Simulation summary

formula & symmetry & theory & elastic stiffness constant C44 [GPa] & Poisson's ratio (Hill) & longitudinal sound speed in the polycrystalline material [km/s] & transverse acoustic velocity vT in polycrystalline form [km/s] & θD from the mean sound velocity [K] \\
\hline
trigonal Ag2SmLiP2 & P-3m1, trigonal & PET-OMat-S (machine-learned potential) & 33.00 & 0.296 & 4.370 & 2.352 & 297.7 \\
trigonal NbGe7C8 & P3m1, trigonal & PET-OMat-S (machine-learned potential) & 78.58 & 0.227 & 7.301 & 4.338 & 616.1 \\